Computed values

Within r2SCAN+rVV10, La2GeCl2 in R-3m, No. 166 is found to have a net magnetic moment of 0.00 μB per atom. YPd2Si2 in I4/mmm, No. 139 was studied in r2SCAN meta-GGA, where its net magnetic moment equals 0.00 μB per atom. Within r2SCAN meta-GGA, ThOsSi3 in I4mm, No. 107 is found to have a net magnetic moment of 0.00 μB per atom. ThIrSi3 in I4mm, No. 107 was studied in r2SCAN+rVV10, where its net magnetic moment equals 0.00 μB per atom. wurtzite AlN was studied in r2SCAN+rVV10, where its net magnetic moment equals 0.00 μB per atom. Within r2SCAN meta-GGA, Sc2Ni in P-62m, No. 189 is found to have a net magnetic moment of 0.00 μB per atom. Within r2SCAN meta-GGA, KNaCa2H6 in Pmc2_1, No. 26 is found to have a net magnetic moment of 0.00 μB per atom. IrPd2Zn3 in Cmmm, No. 65 was studied in r2SCAN meta-GGA, where its net magnetic moment equals 0.00 μB per atom. Within r2SCAN meta-GGA, ScHfV2Si2 in P-3m1, No. 164 is found to have a net magnetic moment of 0.00 μB per atom. Ba2InSbSe5 in Cmc2_1, No. 36 was studied in r2SCAN+rVV10, where its net magnetic moment equals 0.00 μB per atom. Within r2SCAN+rVV10, In3SnBr5 in P2_1/m, No. 11 is found to have a net magnetic moment of 0.00 μB per atom. Within r2SCAN meta-GGA, NpSi3 in Pm-3m, No. 221 is found to have a net magnetic moment of 0.00 μB per atom. Within DFT (PBE), BaSi in Pnma, No. 62 is found to have a net magnetic moment of 0.00 μB per atom. CuZnS2 in R3m, No. 160 was studied in r2SCAN meta-GGA, where its net magnetic moment equals 0.00 μB per atom. Within r2SCAN+rVV10, EuPb2As2 in P-3m1, No. 164 (remark: the magnetic order is undecided) is found to have a net magnetic moment of 1.39 μB per atom. 1T-NiTe2 in P-3m1 was studied in r2SCAN+rVV10, where its net magnetic moment equals 0.00 μB per atom.